C$_3$Ge$_2$Si$_5$ in Cm, gallium atom occupying a silicon lattice site (Ga$_\text{Si}$) (site 5 of 5), doped with 20% gallium by GFN1-xTB (tight binding) => density of electronic states g(E) within roughly 0.4 eV on either side of the Fermi level 0.093 states/eV per atom
C$_5$Si$_3$V$_2$ in P3m1, gallium atom occupying a silicon lattice site (Ga$_\text{Si}$) (site 2 of 3), 1 in every 12 substituted by DFT-PBE => density of electronic states g(E) within roughly 0.4 eV on either side of the Fermi level 0.389 states/eV per atom
Al$_6$CuNi$_5$ in Cmmm by r2SCAN+rVV10 => density of electronic states g(E) within roughly 0.4 eV on either side of the Fermi level 0.334 states/eV per atom
FeB-type SiTi in Pnma by DFT-PBEsol => density of electronic states g(E) within roughly 0.4 eV on either side of the Fermi level 0.403 states/eV per atom
PtTe2 in P-3m1 by DFT-PBEsol (remark: doubtful) => density of electronic states g(E) within roughly 0.4 eV on either side of the Fermi level 0.381 states/eV per atom
As$_2$Cu$_2$Mg$_3$Te in P4/mmm, neutral tellurium vacancy (V$_\text{Te}$), 32-site supercell by TPSS => density of electronic states g(E) within roughly 0.4 eV on either side of the Fermi level 0.317 states/eV per atom
Au$_2$Ga$_2$In in P6$_3$/mmc, neutral boron at an interstitial site (B$_\text{i}$), 30-site supercell by DFT-PBEsol => density of electronic states g(E) within roughly 0.4 eV on either side of the Fermi level 0.311 states/eV per atom
Se$_4$SnTi in P2$_1$/m, indium atom occupying a tin lattice site (In$_\text{Sn}$), doped with 25% indium by r2SCAN+rVV10 => density of electronic states g(E) within roughly 0.4 eV on either side of the Fermi level 0.245 states/eV per atom
MoNbSe$_4$ in P-6m2 by PBE+D3(BJ) (remark: doubtful) => density of electronic states g(E) within roughly 0.4 eV on either side of the Fermi level 0.392 states/eV per atom
2H-TaS2 in P63/mmc, Cl substituting for S, 25% Cl by r2SCAN+rVV10 (remark: doubtful) => density of electronic states g(E) within roughly 0.4 eV on either side of the Fermi level 0.339 states/eV per atom
omega-Zr in P6/mmm, neutral Zr vacancy (14-fold site), 36-atom cell by DFT-r2SCAN => density of electronic states g(E) within roughly 0.4 eV on either side of the Fermi level 0.980 states/eV per atom
ZrTiSi4 in Amm2, neutral Si vacancy (site 1 of 4), 30-atom cell by PW91 => density of electronic states g(E) within roughly 0.4 eV on either side of the Fermi level 0.303 states/eV per atom
ordered Ge$_{0.875}$Si$_{0.125}$ in R3, neutral silicon vacancy (V$_\text{Si}$), 32-site supercell by DFT-r2SCAN => density of electronic states g(E) within roughly 0.4 eV on either side of the Fermi level 0.192 states/eV per atom
BiIn in P4/nmm, tin atom occupying a bismuth lattice site (Sn$_\text{Bi}$), doped with 25% tin by WC => density of electronic states g(E) within roughly 0.4 eV on either side of the Fermi level 0.449 states/eV per atom
N$_2$SbTh$_2$ in I4/mmm, neutral thorium self-interstitial (Th$_\text{i}$), biaxial ε$_∥$ = -2% on (001), 25 atoms/cell by DFT-r2SCAN => density of electronic states g(E) within roughly 0.4 eV on either side of the Fermi level 0.210 states/eV per atom
312 MAX phase C$_2$GeTi$_3$, niobium atom occupying a titanium lattice site (Nb$_\text{Ti}$) (6-fold site), 1 in every 24 substituted by DFT-PBE => density of electronic states g(E) within roughly 0.4 eV on either side of the Fermi level 0.312 states/eV per atom
ordered TiS$_{1.5}$Se$_{0.5}$ in P3m1 by DFT (LDA) (remark: doubtful: the average over energy may be far from the value at the Fermi level itself, and can even change the other way) => density of electronic states g(E) within roughly 0.4 eV on either side of the Fermi level 0.457 states/eV per atom
rhombohedral Sb in R-3m, Sn substituting for Sb, 1 in 32 by DFT-PBEsol (remark: doubtful) => density of electronic states g(E) within roughly 0.4 eV on either side of the Fermi level 0.230 states/eV per atom
IrO$_4$Rh in Cmmm by DFT-r2SCAN => density of electronic states g(E) within roughly 0.4 eV on either side of the Fermi level 0.469 states/eV per atom
Al$_{12}$Mo$_2$NbTa in Pmmm, vanadium atom occupying a molybdenum lattice site, 1 in every 4 substituted by rev-vdW-DF2 (remark: doubtful: the cells may differ in a second way, such as a distortion that only some of them made, so their differences needn't come from the stated change) => density of electronic states g(E) within roughly 0.4 eV on either side of the Fermi level 0.345 states/eV per atom
WGeSi in I4mm, Mn substituting for W, 1 in 9 by PW91 => density of electronic states g(E) within roughly 0.4 eV on either side of the Fermi level 0.247 states/eV per atom, spin polarisation near the Fermi level 13.15 %, net magnetic moment of the simulation cell (spin only) 1.253 Bohr magnetons, maximum atom-resolved spin moment 1.470 Bohr magnetons
P-AlCTi$_3$, germanium atom occupying an aluminum lattice site (Ge$_\text{Al}$), 1 in every 8 substituted by DFT-PBEsol => density of electronic states g(E) within roughly 0.4 eV on either side of the Fermi level 0.665 states/eV per atom
Al$_4$C$_5$HfZr in R3m, boron atom occupying a carbon lattice site (B$_\text{C}$) (site 4 of 5), 1 in every 15 substituted by rev-vdW-DF2 => density of electronic states g(E) within roughly 0.4 eV on either side of the Fermi level 0.210 states/eV per atom
rock-salt NZr, neutral zirconium vacancy (V$_\text{Zr}$), 32-site supercell by DFT-r2SCAN => density of electronic states g(E) within roughly 0.4 eV on either side of the Fermi level 0.311 states/eV per atom